Calculated properties

compound, symmetry, case, method, remark, result
alpha-Al2O3, R-3c, "Pb on Al's site, charge +1, no free-carrier scattering, 1e20 defects/cm³", r²SCAN + T-matrix and Boltzmann transport, this method missed its lab check on dopants that give free carriers; the defect's scattering is probably a little low, average inverse phonon lifetime due to defects at 2 THz 7.3 ns⁻¹; average inverse phonon lifetime due to defects at 3 THz 290 ns⁻¹; average inverse phonon lifetime due to defects at 4 THz 380 ns⁻¹; average inverse phonon lifetime due to defects at 6 THz 91 ns⁻¹; average inverse phonon lifetime due to defects at 8 THz 110 ns⁻¹; average inverse phonon lifetime due to defects at 12 THz 160 ns⁻¹
zinc blende SiC, -, "Si-site P, 1×10²⁰ cm⁻³ of defects in the +1 charge state, neglecting phonon-carrier scattering", r²SCAN + T-matrix and Boltzmann transport, this method missed its lab check on dopants that give free carriers; the defect's scattering is probably a little low, average inverse phonon lifetime due to defects at 2 THz 0.0037 ns⁻¹; average inverse phonon lifetime due to defects at 3 THz 0.017 ns⁻¹; average inverse phonon lifetime due to defects at 4 THz 0.055 ns⁻¹; average inverse phonon lifetime due to defects at 6 THz 0.45 ns⁻¹; average inverse phonon lifetime due to defects at 8 THz 2.7 ns⁻¹; average inverse phonon lifetime due to defects at 12 THz 5.6 ns⁻¹
wurtzite AlN, P63mc, "Sb on Al's site, charge -2, no free-carrier scattering, 1e20 defects/cm³", HSE06 (partly with r²SCAN force constants) + T-matrix and Boltzmann transport, "the same calculation in r2SCAN missed its lab check on dopants that give free carriers; the defect's scattering is probably a little low; from a small supercell, whose images affect the defect strongly", average inverse phonon lifetime due to defects at 2 THz 35 ns⁻¹; average inverse phonon lifetime due to defects at 3 THz 79 ns⁻¹; average inverse phonon lifetime due to defects at 4 THz 320 ns⁻¹; average inverse phonon lifetime due to defects at 6 THz 190 ns⁻¹; average inverse phonon lifetime due to defects at 8 THz 210 ns⁻¹; average inverse phonon lifetime due to defects at 12 THz 180 ns⁻¹
zinc blende Ge₀.₅Si₀.₅, -, "W interstitial, ordered structure, neutral charge state, defect concentration 1×10²⁰ cm⁻³", HSE06 (partly with r²SCAN force constants) + T-matrix and Boltzmann transport, "the same calculation in r2SCAN missed its lab check; from a small supercell, whose images affect the defect strongly; the real, disordered material conducts heat much less well", average inverse phonon lifetime due to defects at 0.5 THz 0.071 ns⁻¹; average inverse phonon lifetime due to defects at 1 THz 1.3 ns⁻¹; average inverse phonon lifetime due to defects at 1.5 THz 9.0 ns⁻¹; average inverse phonon lifetime due to defects at 2 THz 45 ns⁻¹; average inverse phonon lifetime due to defects at 3 THz 150 ns⁻¹; average inverse phonon lifetime due to defects at 4 THz 140 ns⁻¹
C, Fd-3m, "F on C's site, charge +2, 1 unpaired electron, no free-carrier scattering, 1e20 defects/cm³", r²SCAN + T-matrix and Boltzmann transport, this method missed its lab check on dopants that give free carriers; leaves out scattering by the defect's spin or reorientation, average inverse phonon lifetime due to defects at 4 THz 0.68 ns⁻¹; average inverse phonon lifetime due to defects at 6 THz 4.9 ns⁻¹; average inverse phonon lifetime due to defects at 8 THz 79 ns⁻¹; average inverse phonon lifetime due to defects at 12 THz 67 ns⁻¹; average inverse phonon lifetime due to defects at 16 THz 130 ns⁻¹; average inverse phonon lifetime due to defects at 24 THz 120 ns⁻¹